First-principles data

4H-silicon carbide (space group P6_3mc), In_{C}, 4H polytype, hexagonal carbon site, q = +2, 3 unpaired spins, without phonon-carrier scattering, defect density 1e20 cm⁻³, orientation-averaged
functional: r2SCAN + T-matrix and Boltzmann transport
remark: this method missed its lab check on dopants that give free carriers; the defect's scattering is probably a little low; leaves out scattering by the defect's spin or reorientation
lattice thermal conductivity (LTC) at T = 200 K: 201 W/m-K
lattice thermal conductivity (LTC) at T = 400 K: 115 W/m-K
lattice thermal conductivity (LTC) at T = 600 K: 84.7 W/m-K

clean Al-adatom AlN(000-1)-(2×2) surface, reaction H2O(g) → OH* + H* (dissociative adsorption; OH goes to the Al adatom and H to the N rest atom) at an adatom and the nearest rest atom (bare Al and bare N), 1.00 nm² simulation cell
functional: r2SCAN+rVV10
R(O-Al) in the transition-state geometry, new bond: 1.96 Å
R(H-N) in the transition-state geometry, new bond: 1.71 Å
d(O–H) at the TS (bond cleaved): 1.09 Å
lower bound on the imaginary vibrational wavenumber of the transition state: 140 cm^-1

melt-quenched amorphous InGaZnO4 (quench rate 3 K/ps), O atom (bonded to 2 In and 1 Zn; 3.03 Å from the defect) at an O vacancy holding one H (charge +1; as H on metal; the missing O was bonded to 2 In and 1 Ga; nearest metals Ga at 1.8 Å, In at 2.0 Å, In at 2.4 Å, Zn at 3.2 Å and Zn at 3.3 Å)
functional: r2SCAN
remark: not checked against measurements; a learned potential made the glass; without the cell's charged background, about 0.2 eV higher per unit of positive charge; with the core hole its sign may differ
O 1s XPS binding energy shift (initial-state approximation) referenced to the mean of all O sites in the defect-free film: -0.04 eV
initial-state ΔBE(O 1s) vs. the same atom without the defect: 0.37 eV

V_O defect in the vicinity of the polar-face 4H-SiC/nitrided SiO2 interface, defect 4.3 Å deep in amorphous SiO2 from interface no. 2, nitridated SiO2 on the C face of (000-1) 4H-SiC, at a site bound to 2 Si
functional: HISS
remark: one site in one model; not converged with the cell's size; the same calculation in HSE06 missed its lab check
spacing of the (q/q−1) and (q+1/q) charge transition levels, U_eff = ε(q/q−1) − ε(q+1/q), at q = +1: -1.53 eV

thermally driven ALD of molybdenum on Mo(110) with [MoCp(η3-C3H5)(CO)2] in the first half-cycle and CH3CH(CH3)OH in the second, doses: 10 Pa for 2 s then 100 Pa for 10 s, with 5 s purges
functional: a mean-field microkinetic model on rev-vdW-DF2 (worse than guessing on published processes)
remark: this model missed its lab check; the precursor already loosens a ligand as it lands; the model has no sink for the precursor's carbon, so any that stays limits growth; no growth of Mo, with solid C favoured; that may be false, as this functional puts deposition too far uphill
net number of Mo atoms deposited per unit area per cycle at 100 °C: 0.00 atoms/nm²
net number of Mo atoms deposited per unit area per cycle at 200 °C: 0.00 atoms/nm²
net number of Mo atoms deposited per unit area per cycle at 300 °C: 0.00 atoms/nm²
net number of Mo atoms deposited per unit area per cycle at 400 °C: 0.00 atoms/nm²

bixbyite In2O3 (space group Ia-3), S on O's site, charge 0, atom: O with 4 In at 2.15 to 2.23 Å, 2.9 Å from the defect
functional: PBEsol ΔSCF on r2SCAN geometries
remark: such values missed their lab check
O 1s XPS chemical shift relative to the defect-free host: -0.19 eV

isolated C⁰–Na⁰ atom pair, unrestricted formalism, lowest electronic state obtained
functional: scalar-relativistic r2SCAN
expectation value of S² at a separation of 0.3 Å: 3.75
expectation value of S² at a separation of 0.35 Å: 3.75
expectation value of S² at a separation of 0.4 Å: 3.75
expectation value of S² at a separation of 0.45 Å: 3.75
expectation value of S² at a separation of 0.5 Å: 3.75
expectation value of S² at a separation of 0.6 Å: 3.75

clean Ru(0001), WCl5 adsorbed, at a gas pressure of 10 Pa, in a 1.01 nm² simulation cell
functional: transition-state theory on rev-vdW-DF2//r2SCAN+rVV10
remark: this method missed its lab check on desorption
log10 of the equilibrium fractional coverage of the molecular (non-dissociated) precursor state at 250 °C, ignoring its reactions: 0.0

wurtzite Al0.67Sc0.33N containing 16.7 at.% gallium relative to total cations, zero external stress, random alloy modelled by one Al24Sc16Ga8N48 SQS, no domain walls
functional: r2SCAN
remark: the same calculation in r2SCAN+rVV10 missed its lab check
piezoelectric charge constant d33: 17.8 pm/V
piezoelectric charge constant d31: -6.5 pm/V
piezoelectric charge constant d15: -2.5 pm/V
effective d33,f of a film clamped by its substrate, along c: 10.12 pm/V

h-boron nitride (space group P6_3/mmc), Si_{B}
functional: DD-RSH-CAM
remark: this method missed its lab check
(+1/0) thermodynamic transition level above the valence band edge: 4.35 eV
(+1/0) thermodynamic transition level below the conduction band edge: 2.38 eV
(0/−1) thermodynamic transition level above the valence band edge: 4.62 eV
(0/−1) thermodynamic transition level below the conduction band edge: 2.11 eV
measured: BN (h-BN, P63/mmc): defect level below the conduction band 1.2 eV (film, for Si, donor, approximate, measured above 700 K, temperature-dependent resistivity); BN (hexagonal, P63/mmc): defect level below the conduction band 1.2 eV (film, for Si, donor, measured above 700 K, temperature-dependent resistivity)

reaction cyclo[C(CH2CH3)CH2CH2CHCH]* → EtCpH* + H* on Ru/Si-terminated CsCl-type RuSi(110), EtCpH: 1-ethylcyclopentadiene
functional: optB88-vdW//rev-vdW-DF2
remark: the same calculation in rev-vdW-DF2 missed its lab check
transition-state energy relative to the adsorbed reactant: 0.86 eV

rutile TiO2 with 2 Al for Ti and 1 O vacancy in 8 formula units, lowest arrangement found, (101) film at 0% biaxial strain, space group Cm
functional: PBEsol
remark: not checked against measurements
strain energy with respect to the stress-free structure: 0.0 meV per formula unit
average in-plane stress σ_avg (> 0 for tension): 0.0 GPa

aqueous oxidation of the Si-Si bond of SiH(OSiH3)(SiH3)-SiH3 (a cluster model of silicon's native oxide) by HO2⁻, extra explicit H2O: 3, etchant: 1 mol/L, reaction type: multistep oxidation
functional: LC-ωPBE-D3(BJ)/SMD//B3LYP-D4
remark: this method missed its lab check
Gibbs energy change ΔG for forming the prereaction complex from the separated reactants at 25 °C: 21.9 kJ/mol
ΔG of TS1 for Si-O bond formation at 25 °C with respect to the separate reactants: 34.3 kJ/mol
Gibbs free energy of the intermediate (adduct) relative to the separated reactants at 25 °C: -0.8 kJ/mol
ΔG(25 °C) for separated reactants → TS2 (Si–Si and O–O cleavage with Si–O formation and H transfer): 35.9 kJ/mol
Gibbs energy ΔG of the post-reactive complex relative to the reactants at infinite separation (25 °C): -521.9 kJ/mol

gas-phase ion-pair formation e⁻ + Cu(acac)(CNMe) → Cu(CNMe)⁺ + acac⁻ + e⁻, CNMe: methyl isocyanide, acac: acetylacetonato
functional: ωB97M-V//ωB97X-D3(BJ)
remark: not checked against measurements
thermodynamic energy threshold E_thr at 0 K: 7.04 eV

alpha-quartz silica (space group P3_221), N_{O}–N_{O} center, charge -1, spin 1/2, about C1 symmetry, nucleus: O with 2 Si at 1.60 to 1.63 Å, 2.68 Å from the atom with the most spin
functional: r2SCAN on HSE06 geometries
remark: HSE06, which gave the structure, may spread the hole too far
quadrupolar coupling constant χ of oxygen-17: -5.00 MHz
net spin within the atom's Voronoi cell: 0.024 electrons

3-atom Ir cluster on chlorinated monoclinic HfO2(-111), with 2.3 terminal Cl and 6.9 bridging Cl per nm², lowest-energy configuration found, surface reaction allowed
functional: rev-vdW-DF2
remark: the same calculation in r2SCAN+rVV10 missed its lab check; an atom lies within the surface; it reacts with the surface, and a lower structure may well be missing
cluster binding energy per atom vs. separated adatoms on the surface (positive = bound): 1.14 eV
formation energy per atom relative to the bulk metal: 2.25 eV
mean adsorption energy per atom relative to free atoms (positive = exothermic): 5.46 eV

AlHI2 on Al-terminated θ-CuAl2(001)
functional: rev-vdW-DF2
remark: this method missed its lab check
Ead (negative = bound): -2.03 eV
reaction energy of formation from solid aluminum, gaseous HI and gaseous H2: -3.45 eV

amorphous phase of In-Ga-Zn-O with 5:1:3 cation stoichiometry, mean spectrum of 8 random O atoms, sample 1, generated by quenching, no defect introduced, smeared by 1 eV, energy axis anchored to the peak position measured for ZnO
functional: r2SCAN with half a core hole
remark: not checked against measurements; a learned potential made the glass
absolute height of the 1st of 2 peaks in the oxygen K-edge absorption spectrum: 0.99 Mb
σ_abs at O K-edge peak 2 of 2: 0.91 Mb

the reaction Co(acac)3(g) + 2 SiH2I2(g) → CoSi2(s) + 2 CH3CCH(g) + 3 CH2CO(g) + 3 CO(g) + 7/2 H2(g) + 4 HI(g), acac: acetylacetonate
functional: r2SCAN+rVV10//rev-vdW-DF2
remark: this method missed its lab check, putting depositions too far uphill
electronic contribution to the reaction energy: 16.20 eV
reaction free energy ΔG(T = 200 °C, pi = 1 bar for each gas): 5.57 eV
reaction free energy ΔG(T = 300 °C, pi = 1 bar for each gas): 3.70 eV
reaction free energy ΔG(T = 400 °C, pi = 1 bar for each gas): 1.83 eV

amorphous In-Ga-Zn oxide (In:Ga:Zn = 5:1:6), H atom (of a hydroxyl; nearest O at 0.978 and 2.03 Å; its O has Zn at 2.03 Å (which has 4 O), Ga at 2.08 Å (5 O), In at 2.51 Å (5 O)) at interstitial H (charge -1; as a hydroxyl; nearest metals Zn at 2.4 Å, Ga at 2.5 Å, Zn at 2.6 Å, In at 2.8 Å and In at 3.0 Å)
functional: r2SCAN
remark: such values missed their lab check, which had only other elements; a learned potential made the glass; it may ionize in a larger cell; metals trap two of the electrons, and in HSE06 such forms are almost never as stable as charge +1
NQCC C_Q for ²H: 0.259 MHz
η (EFG): 0.03

adsorbate-free GaSb(110), reaction Zn (adatom) + Ga (top layer) → Zn (top layer) + Ga (adatom) (an adatom's exchange into the top layer), 1.58 nm² simulation cell
functional: RPBE//r2SCAN+rVV10
remark: not checked against measurements
activation energy Ea: 0.83 eV
reverse barrier: 0.64 eV

rhombohedral germanium telluride, Hf_{Ge}, chemical potentials referenced to the elemental phases
functional: rev-vdW-DF2 with HSE06 band edges
remark: not checked against measurements
E_form (EF at midgap): -0.56 eV
q minimizing the formation energy E_f(q) at EF = Eg/2 above the VBM: 2 e

hydrogen-free a-SiOC containing 9 at.% carbon (Si42C10O64 cell), one CH4 molecule, bottleneck in one glass cell, saddle-point geometry, ring composition 10 Si + 1 C + 9 O, center-to-nearest-atom distance 2.34 Å in the unperturbed host, shortest contact r(H···O) = 2.04 Å
functional: r2SCAN+rVV10
remark: the glass is a bond-switching model
7th highest harmonic frequency from the guest-only partial Hessian: 1360 cm^-1
8th highest harmonic frequency from the guest-only partial Hessian: 1350 cm^-1
9th highest harmonic frequency from the guest-only partial Hessian: 1310 cm^-1
10th highest harmonic frequency from the guest-only partial Hessian: 520 cm^-1
11th highest harmonic frequency from the guest-only partial Hessian: 480 cm^-1
12th highest harmonic frequency from the guest-only partial Hessian: 410 cm^-1

surface decomposition of CH3C(C)CH3* to CH3C(C)CH2* + H* on the Si termination of Mo5Si3(110)
functional: r2SCAN+rVV10//rev-vdW-DF2
remark: the same calculation in rev-vdW-DF2 missed its lab check
transition-state energy relative to the adsorbed reactant: 1.18 eV

OH/H-terminated Ge(100)-(2×1) (one of each per dimer, all OH on the same side of the dimer row), band of the umbrella of CH3 bonded to N (3 modes per cell) at the reacting site after the step O-H* + Hf(NEtMe)4 → O-Hf(NEtMe)3* + HNEtMe, slab model with a cell area of 1.3 nm²
functional: r2SCAN+rVV10
remark: the product may have lower forms
harmonic wavenumber of the lowest mode in the band: 1434 cm^-1
harmonic vibrational frequency of the band's highest mode: 1444 cm^-1

the gas-phase oxidative addition MoCl4 + N2H4 → Mo(NH2)2Cl4
functional: ωB97M-V//ωB97X-D3(BJ)
Eckart tunneling enhancement factor at 100 °C for the highest TS of the reaction on the triplet surface: 2.1
Eckart tunneling enhancement factor at 200 °C for the highest TS of the reaction on the triplet surface: 1.5
Eckart tunneling enhancement factor at 300 °C for the highest TS of the reaction on the triplet surface: 1.3
Eckart tunneling enhancement factor at 400 °C for the highest TS of the reaction on the triplet surface: 1.2

gaseous Fe(dmbd)(CO)2, name: dicarbonyl(2,3-dimethylbutadiene)iron
functional: ωB97M-V without VV10//ωB97X-D3(BJ)
remark: not checked against measurements; a ground state's spin is unsure
isotropic static electronic polarizability: 20.2 Å³

(001)Ge/Al2O3 structure, Al atom (bonded to 4 O at 1.70 to 1.87 Å; 1.9 Å into the amorphous Al2O3 from the interface) in a stack
functional: HSE06
remark: one small model of the interface
IAO atomic charge of aluminum in the electronic ground state: 1.33 e

C adatom defect in free-standing monolayer MoTe2 (2H phase)
functional: dielectric-dependent range-separated hybrid r2SCAN
remark: the same atoms are lower as another defect; such values missed their lab check
(+2/+1) thermodynamic transition level above the valence band edge: 0.12 eV
(+2/+1) thermodynamic transition level below the conduction band edge: 1.78 eV
absolute (+2/+1) transition level (vacuum level = 0): -5.27 eV
(+1/0) thermodynamic transition level above the valence band edge: 0.76 eV
(+1/0) thermodynamic transition level below the conduction band edge: 1.15 eV
absolute (+1/0) transition level (vacuum level = 0): -4.64 eV

aqueous-phase oxidation of SiF3-SiH3 (a model cluster for silicon) by HO2⁻ at the Si-Si bond, extra explicit H2O: 3, etchant: 1 mol/L, reaction type: multistep oxidation
functional: DLPNO-CCSD(T)/CBS//B3LYP-D4 plus ωB97M-V/SMD solvation
remark: this method missed its lab check; in ωB97M-V/SMD it lies below a neighboring minimum, so is no barrier from that side
ΔG(separated reactants → TS2) at 25 °C with 2 H transfers in TS2: 19.1 kJ/mol
Gibbs free energy of the fourth transition state (Si-O bond cleavage) relative to the separated reactants at 25 °C: -28.1 kJ/mol

ZnCl2 + CO dissociation channel of the isolated ZnCl2(CO) molecule
functional: r2SCAN-D4//ωB97X-D3(BJ)
remark: not checked against measurements
0 K bond dissociation energy: 0.19 eV

slab model of the orthorhombic Pca21 Hf0.5Zr0.5O2 (010) surface (free-standing, 6 cation layers), polar axis along c, alternating Hf and Zr planes, 4 H2O adsorbed per 27 Å² surface cell on each side
functional: r2SCAN on r2SCAN+rVV10 geometries
remark: not checked against measurements; some molecules are loosely bound and turn easily; sensitive to the arrangement of H
magnitude of the vacuum-level offset between the two faces: 0.01 eV